willemite-II trisilicon tetranitride (biaxial ε∥ = +3%, (111) plane) was studied in PBE, where its energy relative to the unstrained cell equals 31.09 meV/atom and its mean in-plane stress, positive in tension equals 16.27 GPa.
Within MACE-MPA-0 (machine-learned potential), SnSiO4 (space group P21) (+1.5% strain along [001], no Poisson relaxation) is found to have an energy relative to the unstrained cell of 0.574 meV/atom and a uniaxial stress, positive in tension of 0.672 GPa.
Within PBE, an ultrathin sheet of GeBi2Te4 (+1% in-plane uniaxial strain perpendicular to the shortest lattice vector) is found to have an energy relative to the unstrained cell of 0.458 meV/atom and a uniaxial stress, positive in tension of 0.708 N/m.
magnesium ferrite (space group I41/amd) ([100] axis strained uniaxially by -1.6%) was studied in rigid-ion Morse (force field) (remark: doubtful), where its energy relative to the unstrained cell equals 1.676 meV/atom and its uniaxial stress, positive in tension equals -3.243 GPa.
C15 ZrV2 (space group Fd-3m) (biaxial ε∥ = +1.2%, (001) plane) was studied in MACE-MPA-0 (machine-learned potential), where its energy relative to the unstrained cell equals 1.333 meV/atom and its mean in-plane stress, positive in tension equals 1.047 GPa.
Within LDA, an ultrathin sheet of zirconium chloronitride (-1.5% in-plane uniaxial strain perpendicular to the shortest lattice vector) is found to have an energy relative to the unstrained cell of 1.747 meV/atom and a uniaxial stress, positive in tension of -2.042 N/m.
wurtzite AlP (space group P63mc) (-3.6% biaxial strain in the (11-20) plane) was studied in GFN1-xTB (tight binding), where its energy relative to the unstrained cell equals 23.81 meV/atom and its mean in-plane stress, positive in tension equals -4.843 GPa.
Within CHGNet 0.3.0 (machine-learned potential), zirconium titanate (space group I-4m2) ([001] axis strained uniaxially by -1.5%) is found to have an energy relative to the unstrained cell of 1.001 meV/atom and a uniaxial stress, positive in tension of -1.596 GPa.
Within PET-OMAD-S (machine-learned potential), Ni3PtSi4 (space group Pm) ([001] axis strained uniaxially by +1.2%) is found to have an energy relative to the unstrained cell of 0.761 meV/atom and a uniaxial stress, positive in tension of 1.625 GPa.
Within r²SCAN, MgCdZn2Te4 (space group Cm) ((001) biaxial strain, ε∥ = +1.5%, ε⊥ = 0) is found to have an energy relative to the unstrained cell of 3.932 meV/atom and a mean in-plane stress, positive in tension of 1.388 GPa.
Ta3VN4O4 (space group Cm) ([010] axis strained uniaxially by -1.5%) was studied in SevenNet-l3i5+D3(BJ) (machine-learned potential), where its energy relative to the unstrained cell equals 2.293 meV/atom and its uniaxial stress, positive in tension equals -3.646 GPa.
Hf2Zr3TiN6 (space group P3m1) (-3.6% biaxial strain in the (0001) plane, other dimensions held) was studied in PET-OMAD-S (machine-learned potential), where its energy relative to the unstrained cell equals 55.20 meV/atom and its mean in-plane stress, positive in tension equals -23.77 GPa.
Within PET-OMAD-S (machine-learned potential), Ti2NbC2N (space group I4mm) (-4.5% uniaxial strain along [100], other dimensions held) is found to have an energy relative to the unstrained cell of 34.63 meV/atom and a uniaxial stress, positive in tension of -25.66 GPa.
An ultrathin sheet of Pt2SSe3 (biaxially strained in plane by +2%) was studied in PBEsol, where its energy relative to the unstrained cell equals 9.027 meV/atom and its mean in-plane stress, positive in tension equals 1.869 N/m.
Within PBE, TaNbP2 (space group Imm2) ([010] axis strained uniaxially by +1%) is found to have an energy relative to the unstrained cell of 1.236 meV/atom and a uniaxial stress, positive in tension of 2.426 GPa.
W2SSe3 (space group P-6m2) ([11-20] axis strained uniaxially by -2%) was studied in GFN1-xTB (tight binding), where its energy relative to the unstrained cell equals 4.505 meV/atom and its uniaxial stress, positive in tension equals -4.049 GPa.